baddeleyite-type HfO₂, interstitial Ta atom | DD-RSH-CAM (remark: a lower state may be missing; spin-orbit coupling matters here, and is left out; less sure for a partly filled d or f shell; this method missed its lab check) | (0/+) CTL above the VBM: 5.42 eV | (0/+) CTL below the CBM: 1.36 eV | (-/0) CTL above the VBM: 5.80 eV | (-/0) CTL below the CBM: 0.99 eV
Si-I, substitutional Mg atom, total magnetic moment 1 μB for q = -1 and 0 μB for q = -2 | r2SCAN meta-GGA (remark: this method missed its lab check) | (2-/-) CTL above the VBM: 0.59 eV | (2-/-) CTL below the CBM: 0.18 eV
W-substitutional Sn in freestanding ML 2H-WSe₂ | rev-vdW-DF2 (remark: such values missed their lab check) | (2-/-) CTL above the VBM: 1.64 eV | (2-/-) CTL below the CBM: -0.05 eV | ε(-1/-2) vs. vacuum: -3.67 eV
C in Fd-3m, Gd on C's site | HSE06 hybrid DFT (remark: not converged with the cell's size; the host's gap may be too narrow; not checked against measurements; 4f levels left out) | (+/2+) CTL above the VBM: 0.30 eV | (+/2+) CTL below the CBM: 4.99 eV | (0/+) CTL above the VBM: 1.12 eV | (0/+) CTL below the CBM: 4.18 eV | (-/0) CTL above the VBM: 2.28 eV | (-/0) CTL below the CBM: 3.01 eV
interstitial O in a-InGaZnO₄ cooled at a rate of 3 K ps⁻¹, at a site where it rests at charge 0 as a peroxide ion, with O bonded to Ga at 1.89 Å, Zn at 2.01 Å, Ga at 2.27 Å, and O bonded to Ga at 1.96 Å, Zn at 2.26 Å | r2SCAN meta-GGA (remark: a learned potential made the glass; not checked against measurements, and a related check on crystals missed; one site in one model) | (2-/0) CTL above the VBM: 0.69 eV
h-BN, interstitial Ta atom | DD-RSH-CAM (remark: a lower state may be missing; spin-orbit coupling matters here, and is left out; less sure for a partly filled d or f shell; a charge may not be stable; this method missed its lab check) | (2+/3+) CTL above the VBM: 0.14 eV | (2+/3+) CTL below the CBM: 6.59 eV
ferroelectric orthorhombic O₂Zr, Pd incorporated on the Zr sublattice | r2SCAN with HSE06 band edges (remark: less sure for a partly filled d or f shell; a lower state may be missing; the carriers may be the host's own; a charge may not be stable; the host's gap may be too narrow) | (+/2+) CTL above the VBM: 0.38 eV | (+/2+) CTL below the CBM: 5.12 eV
α-BeO, interstitial P atom | G₀W₀@r2SCAN + r2SCAN relaxation energies (remark: a lower state may be missing; the host's gap may be too narrow; not converged with the cell's size; not checked against measurements) | (0/+) CTL above the VBM: 5.21 eV | (-/0) CTL above the VBM: 6.54 eV
zinc-blende AlP in No. 216, interstitial Cr atom | HSE06 hybrid DFT (remark: a lower state may be missing; less sure for a partly filled d or f shell; a charge may not be stable; this method missed its lab check) | (+/2+) CTL above the VBM: 0.15 eV | (+/2+) CTL below the CBM: 2.13 eV
(Mn_WV_S) pair in suspended monolayer 2H-WS₂ | HSE06 hybrid DFT (remark: such values missed their lab check) | (2-/-) CTL above the VBM: 2.65 eV | (2-/-) CTL below the CBM: -0.29 eV | ε(-1/-2) vs. vacuum: -3.46 eV
Mo-substitutional Pd in freestanding ML 2H-MoS₂ | r2SCAN+rVV10 + SOC (remark: such values missed their lab check) | (+/2+) CTL above the VBM: -0.70 eV | (+/2+) CTL below the CBM: 2.43 eV | ε(+2/+1) vs. vacuum: -6.82 eV | (2-/-) CTL above the VBM: 2.33 eV | (2-/-) CTL below the CBM: -0.60 eV | ε(-1/-2) vs. vacuum: -3.79 eV
cuprite (Cu₂O), interstitial Ti atom | G₀W₀@r2SCAN + r2SCAN relaxation energies (remark: a lower state may be missing; spin-orbit coupling matters here, and is left out; less sure for a partly filled d or f shell; a charge may not be stable; an unsure finite-size correction; not converged with the cell's size; not checked against measurements) | (2+/3+) CTL above the VBM: -0.10 eV
4H-SiC in P63mc, interstitial Ti, net spin 2 μB at charge +2 and 3 μB at charge +1 | HISS (remark: this method missed its lab check) | (+/2+) CTL above the VBM: 2.29 eV | (+/2+) CTL below the CBM: 1.39 eV
K_ad on free-standing ML GaS | dielectric-dependent range-separated hybrid r2SCAN (remark: such values missed their lab check) | (0/+) CTL above the VBM: 3.32 eV | (0/+) CTL below the CBM: 0.97 eV | ε(+1/0) vs. vacuum: -4.02 eV | (-/0) CTL above the VBM: 3.48 eV | (-/0) CTL below the CBM: 0.81 eV | ε(0/-1) vs. vacuum: -3.85 eV
TeZn in No. 216, Cr incorporated on the Zn sublattice | r2SCAN+rVV10 with HSE06 band edges (remark: spin-orbit coupling matters here, and is left out; less sure for a partly filled d or f shell; this method missed its lab check) | (0/+) CTL above the VBM: 0.41 eV | (0/+) CTL below the CBM: 1.91 eV | (-/0) CTL above the VBM: 1.26 eV | (-/0) CTL below the CBM: 1.06 eV [measured: TeZn (F-43m): defect level above the valence band 1.4 eV (for Cr, acceptor (-/0), substitutional on cation site)]
amorphous Si₄O₅N₂ with one added Al atom, averaged over the lowest-energy site in each cell | PBEsol on r2SCAN geometries (remark: not checked against measurements; a learned potential made the glass) | (+/3+) CTL above the VBM: 0.00 eV
alpha-Al₂O₃ in No. 167, Pd incorporated on the Al sublattice, total magnetic moment 1 μB for q = -2 and 0 μB for q = -3 | HSE06 hybrid DFT | (3-/2-) CTL above the VBM: 6.62 eV | (3-/2-) CTL below the CBM: 1.49 eV
HfO₄Zr in No. 65, Mg incorporated on the Hf sublattice | r2SCAN with HSE06 band edges + a polaron self-interaction correction (remark: the host's gap may be too narrow; the carriers probably lie mostly on the host's atoms) | (2-/-) CTL above the VBM: 0.95 eV | (2-/-) CTL below the CBM: 4.35 eV
zinc-blende GeSi in F-43m, Sc on Ge's site | HSE06 hybrid DFT (remark: less sure for a partly filled d or f shell; not checked against measurements) | (-/0) CTL above the VBM: 0.35 eV | (-/0) CTL below the CBM: 0.75 eV
nitrogen substituting for oxygen in amorphous indium gallium zinc oxide (In:Ga:Zn = 1:1:2), in place of an O atom that had two Ga neighbors at 1.84 and 1.88 Å and one Zn neighbor at 1.97 Å | HSE06 hybrid DFT (remark: a learned potential made the glass; not checked against measurements, and a related check on crystals missed; one site in one model; includes a lasting rearrangement of the glass) | (-/+) CTL above the VBM: 2.03 eV
B-Nb₂O₅ in No. 15, P incorporated on the Nb sublattice | DD-RSH-CAM | (0/2+) CTL above the VBM: 2.28 eV | (0/2+) CTL below the CBM: 2.69 eV | (2-/0) CTL above the VBM: 4.51 eV | (2-/0) CTL below the CBM: 0.46 eV
rhombohedral YOF in R-3m, interstitial C | HSE06 hybrid DFT (remark: a lower state may be missing; the host's gap may be too narrow; this method missed its lab check) | (2+/4+) CTL above the VBM: 2.87 eV | (2+/4+) CTL below the CBM: 3.76 eV | (+/2+) CTL above the VBM: 3.32 eV | (+/2+) CTL below the CBM: 3.30 eV | (0/+) CTL above the VBM: 4.05 eV | (0/+) CTL below the CBM: 2.58 eV
W on an outer site of N in free-standing monolayer WSi2N4 | rev-vdW-DF2 (remark: such values missed their lab check) | (-/0) CTL above the VBM: 1.11 eV | (-/0) CTL below the CBM: 0.97 eV | ε(0/-1) vs. vacuum: -4.24 eV
diamond-cubic Ge in No. 227, substitutional Ta atom | DD-RSH-CAM (remark: an unsure finite-size correction; spin-orbit coupling matters here, and is left out; less sure for a partly filled d or f shell; this method missed its lab check) | (-/+) CTL above the VBM: 0.18 eV | (-/+) CTL below the CBM: 0.53 eV